Simulation summary

## non-crystalline In–Ga–Zn oxide with [In]:[Ga]:[Zn] = 1:1:4, O atom (neighbours Zn at 1.95 Å (which has 4 O), In at 2.12 Å (4 O), In at 2.15 Å (4 O), Zn at 2.26 Å (4 O); 2.56 Å from the defect) at an O vacancy (charge 0; the missing O was bonded to 1 In, 1 Ga and 2 Zn; nearest metals Ga at 1.6 Å, Zn at 1.7 Å, In at 2.1 Å, Zn at 2.6 Å and Ga at 3.3 Å), broadened by 1 eV, energy scale aligned to the experimental peak of ZnO
LAK with a full core hole on r²SCAN geometries results
remark: not checked against measurements; a learned potential made the glass
O K-edge absorption cross section at the 1st of 3 peaks: 0.94 Mb
σ_abs at O K-edge peak 2 of 3: 0.97 Mb
O K-edge NEXAFS cross section at the 3rd of 3 maxima: 0.50 Mb

## amorphous gallium-zinc oxide (1:5 Ga:Zn), O atom (neighbours Ga at 1.90 Å (which has 4 O), Ga at 2.02 Å (5 O), Zn at 2.06 Å (4 O), Zn at 2.12 Å (4 O); 3.36 Å from the defect) at an O vacancy (charge +2; the missing O was bonded to 1 Ga and 2 Zn; nearest metals Zn at 1.8 Å, Zn at 1.8 Å, Ga at 2.9 Å, Zn at 3.1 Å and Zn at 3.5 Å), broadened by 1 eV, energy scale aligned to the experimental peak of ZnO
LAK with a full core hole on r²SCAN geometries results
remark: not checked against measurements; a learned potential made the glass
O K-edge absorption cross section at the 1st of 3 peaks: 1.05 Mb
σ_abs at O K-edge peak 2 of 3: 0.81 Mb
O K-edge NEXAFS cross section at the 3rd of 3 maxima: 0.78 Mb

## amorphous Ga-Zn oxide (Ga:Zn = 1:1), O atom (neighbours Ga at 1.84 Å (which has 4 O), Zn at 1.90 Å (4 O), Zn at 1.92 Å (5 O)), defect-free, quenched sample 4, 1 eV broadening, energy scale calibrated to ZnO's measured peak
r²SCAN with half a core hole results
remark: not checked against measurements; a learned potential made the glass
O K-edge absorption cross section at the 1st of 2 peaks: 1.43 Mb
σ_abs at O K-edge peak 2 of 2: 0.45 Mb

## amorphous indium-zinc oxide (1:1 In:Zn), O atom (neighbours Zn at 2.10 Å (which has 4 O), In at 2.19 Å (5 O), Zn at 2.21 Å (5 O), In at 2.30 Å (6 O); 2.35 Å from the defect) at an O vacancy (charge +2; the missing O was bonded to 2 In and 2 Zn; nearest metals Zn at 2.1 Å, In at 2.3 Å, Zn at 2.5 Å, In at 3.0 Å and In at 3.6 Å), broadened by 1 eV, energy scale aligned to the experimental peak of ZnO
r²SCAN with half a core hole results
remark: not checked against measurements; a learned potential made the glass; includes a lasting rearrangement of the glass
O K-edge absorption cross section at the 1st of 2 peaks: 1.37 Mb
σ_abs at O K-edge peak 2 of 2: 0.80 Mb

## amorphous indium-zinc oxide (2:1 In:Zn), O atom (neighbours Zn at 2.02 Å (which has 4 O), In at 2.17 Å (5 O), In at 2.20 Å (5 O), In at 2.43 Å (6 O)), quenched sample no. 4, free of defects, convolved with a 1 eV broadening function, energies calibrated on the observed peak of ZnO
r²SCAN with half a core hole results
remark: not checked against measurements; a learned potential made the glass
O K-edge absorption cross section at the 1st of 4 peaks: 1.14 Mb
σ_abs at O K-edge peak 2 of 4: 1.06 Mb
O K-edge NEXAFS cross section at the 3rd of 4 maxima: 0.76 Mb
O K-edge NEXAFS peak height (absolute cross section, 4th of 4 peaks): 0.39 Mb

## amorphous In-Ga-Zn oxide (In:Ga:Zn = 1:1:2), O atom (neighbours Ga at 1.82 Å (which has 4 O), Ga at 1.86 Å (4 O), Zn at 1.98 Å (4 O)), defect-free, quenched sample 8, 1 eV broadening, energy scale calibrated to ZnO's measured peak
r²SCAN with half a core hole results
remark: not checked against measurements; a learned potential made the glass
O K-edge peak absorption cross section (single peak): 1.31 Mb

## amorphous gallium-zinc oxide (1:2 Ga:Zn), O atom (neighbours Ga at 1.85 Å (which has 4 O), Zn at 1.97 Å (4 O), Zn at 2.02 Å (4 O), Zn at 2.12 Å (5 O)), quenched sample no. 6, free of defects, convolved with a 1 eV broadening function, energies calibrated on the observed peak of ZnO
r²SCAN with a full core hole results
remark: not checked against measurements; a learned potential made the glass
O K-edge absorption cross section at the 1st of 3 peaks: 0.97 Mb
σ_abs at O K-edge peak 2 of 3: 0.80 Mb
O K-edge NEXAFS cross section at the 3rd of 3 maxima: 0.72 Mb

## amorphous phase of InGaZnO4 (3 K/ps quench), O atom (neighbours Ga at 1.85 Å (which has 4 O), Ga at 1.88 Å (4 O), Ga at 1.89 Å (4 O)), quenched sample no. 5, free of defects, convolved with a 1 eV broadening function, energies calibrated on the observed peak of ZnO
LAK with a full core hole on r²SCAN geometries results
remark: not checked against measurements; a learned potential made the glass
O K-edge absorption cross section at the 1st of 2 peaks: 0.94 Mb
σ_abs at O K-edge peak 2 of 2: 1.15 Mb

## amorphous indium-gallium oxide (1:1 In:Ga), O atom (neighbours Ga at 1.96 Å (which has 5 O), In at 2.11 Å (6 O), In at 2.19 Å (6 O), In at 2.27 Å (5 O); 2.09 Å from the defect) at an O vacancy (charge 0; the missing O was bonded to 2 In and 2 Ga; nearest metals Ga at 1.3 Å, In at 1.9 Å, In at 2.2 Å, Ga at 2.6 Å and Ga at 3.6 Å), broadened by 1 eV, energy scale aligned to the experimental peak of ZnO
LAK with a full core hole on r²SCAN geometries results
remark: not checked against measurements; a learned potential made the glass
O K-edge absorption cross section at the 1st of 3 peaks: 0.85 Mb
σ_abs at O K-edge peak 2 of 3: 0.77 Mb
O K-edge NEXAFS cross section at the 3rd of 3 maxima: 0.68 Mb

## non-crystalline In–Ga–Zn oxide with [In]:[Ga]:[Zn] = 5:1:6, O atom (neighbours Zn at 1.91 Å (which has 4 O), In at 2.06 Å (5 O), In at 2.16 Å (6 O)), quenched sample no. 7, free of defects, convolved with a 1 eV broadening function, energies calibrated on the observed peak of ZnO
LAK with a full core hole on r²SCAN geometries results
remark: not checked against measurements; a learned potential made the glass
O K-edge absorption cross section at the 1st of 2 peaks: 1.06 Mb
σ_abs at O K-edge peak 2 of 2: 0.66 Mb

## amorphous In-Ga-Zn oxide (In:Ga:Zn = 2:1:2), O atom (of a hydroxyl; neighbours Zn at 1.96 Å (which has 4 O), Zn at 1.96 Å (4 O), Zn at 2.19 Å (5 O); H at 0.978 Å; 0.98 Å from the defect) at interstitial H (charge +1; as a hydroxyl; nearest metals Zn at 2.4 Å, Zn at 2.5 Å, Zn at 2.5 Å, In at 2.6 Å and In at 3.0 Å), 1 eV broadening, energy scale calibrated to ZnO's measured peak
r²SCAN with a full core hole results
remark: not checked against measurements; a learned potential made the glass; includes a lasting rearrangement of the glass
O K-edge absorption cross section at the 1st of 3 peaks: 1.38 Mb
σ_abs at O K-edge peak 2 of 3: 1.39 Mb
O K-edge NEXAFS cross section at the 3rd of 3 maxima: 0.48 Mb

## non-crystalline In–Ga–Zn oxide with [In]:[Ga]:[Zn] = 3:2:1, O atom (neighbours Ga at 1.87 Å (which has 5 O), In at 2.11 Å (6 O), In at 2.12 Å (6 O)), quenched sample no. 7, free of defects, convolved with a 1 eV broadening function, energies calibrated on the observed peak of ZnO
LAK with a full core hole on r²SCAN geometries results
remark: not checked against measurements; a learned potential made the glass
O K-edge absorption cross section at the 1st of 2 peaks: 1.19 Mb
σ_abs at O K-edge peak 2 of 2: 0.97 Mb

## non-crystalline In–Ga–Zn oxide with [In]:[Ga]:[Zn] = 2:1:3, O atom (neighbours Zn at 1.89 Å (which has 4 O), Ga at 2.10 Å (5 O), In at 2.19 Å (5 O), In at 2.37 Å (6 O), Zn at 2.50 Å (5 O)), quenched sample no. 5, free of defects, convolved with a 1 eV broadening function, energies calibrated on the observed peak of ZnO
r²SCAN with a full core hole results
remark: not checked against measurements; a learned potential made the glass
O K-edge absorption cross section at the 1st of 2 peaks: 1.05 Mb
σ_abs at O K-edge peak 2 of 2: 0.77 Mb

## amorphous indium-zinc oxide (1:5 In:Zn), O atom (neighbours Zn at 1.96 Å (which has 4 O), Zn at 2.01 Å (4 O), Zn at 2.06 Å (4 O), Zn at 2.08 Å (5 O)), quenched sample no. 3, free of defects, convolved with a 1 eV broadening function, energies calibrated on the observed peak of ZnO
LAK with a full core hole on r²SCAN geometries results
remark: not checked against measurements; a learned potential made the glass
O K-edge absorption cross section at the 1st of 3 peaks: 1.27 Mb
σ_abs at O K-edge peak 2 of 3: 0.74 Mb
O K-edge NEXAFS cross section at the 3rd of 3 maxima: 0.46 Mb

## amorphous indium-gallium oxide (1:2 In:Ga), mean spectrum of 8 random O atoms, quenched sample no. 1, free of defects, convolved with a 1 eV broadening function, energies calibrated on the observed peak of ZnO
LAK with a full core hole on r²SCAN geometries results
remark: not checked against measurements; a learned potential made the glass
O K-edge peak absorption cross section (single peak): 1.08 Mb

## amorphous Ga2O3, O atom (of a hydroxyl; neighbours Ga at 1.88 Å (which has 4 O), Ga at 1.94 Å (5 O); H at 0.976 Å; 0.98 Å from the defect) at interstitial H (charge +1; as a hydroxyl; nearest metals Ga at 2.4 Å, Ga at 2.5 Å, Ga at 3.0 Å, Ga at 3.1 Å and Ga at 3.2 Å), 1 eV broadening, energy scale calibrated to ZnO's measured peak
r²SCAN with a full core hole results
remark: not checked against measurements; a learned potential made the glass
O K-edge absorption cross section at the 1st of 2 peaks: 1.72 Mb
σ_abs at O K-edge peak 2 of 2: 0.76 Mb

## amorphous gallium-zinc oxide (2:1 Ga:Zn), O atom (neighbours Ga at 1.79 Å (which has 4 O), Ga at 1.83 Å (4 O), Zn at 1.96 Å (4 O)), quenched sample no. 4, free of defects, convolved with a 1 eV broadening function, energies calibrated on the observed peak of ZnO
LAK with a full core hole on r²SCAN geometries results
remark: not checked against measurements; a learned potential made the glass
O K-edge absorption cross section at the 1st of 2 peaks: 1.25 Mb
σ_abs at O K-edge peak 2 of 2: 0.51 Mb

## non-crystalline In–Ga–Zn oxide with [In]:[Ga]:[Zn] = 2:3:1, O atom (of a hydroxyl; neighbours Zn at 2.08 Å (which has 5 O), In at 2.23 Å (6 O), In at 2.28 Å (7 O); H at 0.973 Å; 0.97 Å from the defect) at interstitial H (charge +1; as a hydroxyl; nearest metals Zn at 2.5 Å, In at 2.7 Å, Zn at 2.7 Å, In at 2.8 Å and Ga at 3.1 Å), broadened by 1 eV, energy scale aligned to the experimental peak of ZnO
LAK with a full core hole on r²SCAN geometries results
remark: not checked against measurements; a learned potential made the glass; includes a lasting rearrangement of the glass
O K-edge absorption cross section at the 1st of 2 peaks: 1.27 Mb
σ_abs at O K-edge peak 2 of 2: 0.46 Mb

## amorphous gallium-zinc oxide (5:1 Ga:Zn), O atom (neighbours Ga at 1.83 Å (which has 4 O), Ga at 1.87 Å (4 O), Ga at 1.89 Å (5 O)), quenched sample no. 8, free of defects, convolved with a 1 eV broadening function, energies calibrated on the observed peak of ZnO
r²SCAN with a full core hole results
remark: not checked against measurements; a learned potential made the glass
O K-edge absorption cross section at the 1st of 2 peaks: 1.42 Mb
σ_abs at O K-edge peak 2 of 2: 0.38 Mb

## non-crystalline In–Ga–Zn oxide with [In]:[Ga]:[Zn] = 1:3:6, O atom (neighbours Ga at 1.86 Å (which has 4 O), Ga at 1.90 Å (4 O), Zn at 2.05 Å (4 O), Zn at 2.10 Å (4 O)), quenched sample no. 8, free of defects, convolved with a 1 eV broadening function, energies calibrated on the observed peak of ZnO
r²SCAN with half a core hole results
remark: not checked against measurements; a learned potential made the glass
O K-edge peak absorption cross section (single peak): 1.94 Mb

## amorphous indium-gallium oxide (2:1 In:Ga), O atom (neighbours Ga at 1.92 Å (which has 5 O), Ga at 1.94 Å (4 O), In at 2.06 Å (5 O)), quenched sample no. 5, free of defects, convolved with a 1 eV broadening function, energies calibrated on the observed peak of ZnO
r²SCAN with a full core hole results
remark: not checked against measurements; a learned potential made the glass
O K-edge absorption cross section at the 1st of 2 peaks: 1.23 Mb
σ_abs at O K-edge peak 2 of 2: 0.88 Mb

## non-crystalline In–Ga–Zn oxide with [In]:[Ga]:[Zn] = 3:1:1, O atom (neighbours In at 2.10 Å (which has 5 O), In at 2.12 Å (5 O), In at 2.16 Å (6 O)), quenched sample no. 8, free of defects, convolved with a 1 eV broadening function, energies calibrated on the observed peak of ZnO
r²SCAN with a full core hole results
remark: not checked against measurements; a learned potential made the glass
O K-edge absorption cross section at the 1st of 5 peaks: 0.87 Mb
σ_abs at O K-edge peak 2 of 5: 0.81 Mb
O K-edge NEXAFS cross section at the 3rd of 5 maxima: 0.66 Mb
O K-edge NEXAFS peak height (absolute cross section, 4th of 5 peaks): 0.70 Mb
O K-edge NEXAFS peak height (absolute cross section, 5th of 5 peaks): 0.47 Mb

## amorphous indium-zinc oxide (5:1 In:Zn), O atom (neighbours In at 2.11 Å (which has 5 O), In at 2.25 Å (6 O), In at 2.30 Å (5 O), In at 2.34 Å (6 O); 2.25 Å from the defect) at an O vacancy (charge +2; the missing O was bonded to 4 In; nearest metals In at 2.3 Å, In at 2.7 Å, In at 2.7 Å, In at 2.8 Å and In at 3.4 Å), broadened by 1 eV, energy scale aligned to the experimental peak of ZnO
r²SCAN with half a core hole results
remark: not checked against measurements; a learned potential made the glass
O K-edge absorption cross section at the 1st of 2 peaks: 1.39 Mb
σ_abs at O K-edge peak 2 of 2: 0.88 Mb

## amorphous In-Zn oxide (In:Zn = 1:2), O atom (of a hydroxyl; neighbours In at 2.17 Å (which has 5 O), In at 2.33 Å (6 O), In at 2.34 Å (5 O); H at 0.970 Å; 0.97 Å from the defect) at interstitial H (charge +1; as a hydroxyl; nearest metals In at 2.5 Å, In at 2.5 Å, In at 2.6 Å, In at 2.7 Å and In at 3.5 Å), 1 eV broadening, energy scale calibrated to ZnO's measured peak
r²SCAN with a full core hole results
remark: not checked against measurements; a learned potential made the glass; includes a lasting rearrangement of the glass
O K-edge absorption cross section at the 1st of 2 peaks: 1.18 Mb
σ_abs at O K-edge peak 2 of 2: 0.79 Mb

## amorphous form of In2O3, O atom (neighbours In at 2.06 Å (which has 4 O), In at 2.10 Å (5 O), In at 2.21 Å (6 O); 2.65 Å from the defect) at an O vacancy (charge +2; the missing O was bonded to 3 In; nearest metals In at 2.1 Å, In at 2.2 Å, In at 2.5 Å, In at 3.4 Å and In at 3.8 Å), broadened by 1 eV, energy scale aligned to the experimental peak of ZnO
LAK with a full core hole on r²SCAN geometries results
remark: not checked against measurements; a learned potential made the glass
O K-edge absorption cross section at the 1st of 2 peaks: 0.92 Mb
σ_abs at O K-edge peak 2 of 2: 0.56 Mb

## amorphous indium-gallium oxide (3:1 In:Ga), O atom (neighbours In at 2.12 Å (which has 6 O), In at 2.17 Å (6 O), In at 2.20 Å (5 O), In at 2.24 Å (7 O)), quenched sample no. 6, free of defects, convolved with a 1 eV broadening function, energies calibrated on the observed peak of ZnO
r²SCAN with a full core hole results
remark: not checked against measurements; a learned potential made the glass
O K-edge absorption cross section at the 1st of 2 peaks: 1.21 Mb
σ_abs at O K-edge peak 2 of 2: 0.94 Mb

## non-crystalline In–Ga–Zn oxide with [In]:[Ga]:[Zn] = 1:2:1, O atom (neighbours Ga at 1.81 Å (which has 4 O), Zn at 1.95 Å (4 O), In at 2.19 Å (6 O)), quenched sample no. 7, free of defects, convolved with a 1 eV broadening function, energies calibrated on the observed peak of ZnO
r²SCAN with a full core hole results
remark: not checked against measurements; a learned potential made the glass
O K-edge absorption cross section at the 1st of 3 peaks: 0.91 Mb
σ_abs at O K-edge peak 2 of 3: 1.23 Mb
O K-edge NEXAFS cross section at the 3rd of 3 maxima: 0.38 Mb

## non-crystalline In–Ga–Zn oxide with [In]:[Ga]:[Zn] = 4:1:1, O atom (neighbours In at 2.12 Å (which has 6 O), In at 2.16 Å (6 O), In at 2.17 Å (6 O), In at 2.26 Å (5 O)), quenched sample no. 5, free of defects, convolved with a 1 eV broadening function, energies calibrated on the observed peak of ZnO
r²SCAN with half a core hole results
remark: not checked against measurements; a learned potential made the glass
O K-edge absorption cross section at the 1st of 2 peaks: 0.82 Mb
σ_abs at O K-edge peak 2 of 2: 1.35 Mb

## non-crystalline In–Ga–Zn oxide with [In]:[Ga]:[Zn] = 1:3:2, O atom (neighbours Ga at 1.85 Å (which has 4 O), Ga at 1.87 Å (4 O), In at 2.13 Å (5 O)), quenched sample no. 7, free of defects, convolved with a 1 eV broadening function, energies calibrated on the observed peak of ZnO
r²SCAN with half a core hole results
remark: not checked against measurements; a learned potential made the glass
O K-edge absorption cross section at the 1st of 4 peaks: 0.91 Mb
σ_abs at O K-edge peak 2 of 4: 0.98 Mb
O K-edge NEXAFS cross section at the 3rd of 4 maxima: 1.36 Mb
O K-edge NEXAFS peak height (absolute cross section, 4th of 4 peaks): 0.54 Mb

## non-crystalline In–Ga–Zn oxide with [In]:[Ga]:[Zn] = 2:1:1, O atom (neighbours In at 2.05 Å (which has 5 O), In at 2.09 Å (6 O), In at 2.19 Å (6 O); 2.94 Å from the defect) at an O vacancy (charge 0; the missing O was bonded to 1 In, 2 Ga and 1 Zn; nearest metals Ga at 1.6 Å, Ga at 1.6 Å, In at 2.2 Å, Zn at 2.4 Å and In at 3.7 Å), broadened by 1 eV, energy scale aligned to the experimental peak of ZnO
LAK with a full core hole on r²SCAN geometries results
remark: not checked against measurements; a learned potential made the glass
O K-edge absorption cross section at the 1st of 2 peaks: 0.79 Mb
σ_abs at O K-edge peak 2 of 2: 0.80 Mb